formula; symmetry; system; expt.; method; calculated smallest direct gap [eV]
Ga6P5As; P3m1; at the lattice parameters of In6P5As; -; hybrid DFT (HSE06); 0.155
ordered W0.5Mo0.5Te2; -; atomically thin sheet, biaxially strained in plane by +0.5%; -; HSE06@PBE; 1.602
beta-NaS; P63/mmc; uniaxial strain ∥ [0001]: +0.5%; -; PBE+D4; 1.162
YScAlN3; Imm2; (001)-plane biaxial strain: +3.6%, cell clamped out of plane; -; DFT (r2SCAN); 1.828
Pb3ZrSn2O9; Cmmm; -; -; DFT (LDA); 2.600
Ba2AlNbO6; Fm-3m; -; -; GW (G₀W₀@PBE); 4.582
GaF3; R-3c; -; band gap 9.8 eV; GW (G₀W₀@PBE); 9.107
spinel Ge3N4; -; uniaxial strain ∥ [001]: +1.5%; -; HSE06@PBE; 3.215